DFT results

We ran r²SCAN+rVV10 on K2PdP2 in I41/amd and found that its E_f is -0.56 eV atom⁻¹.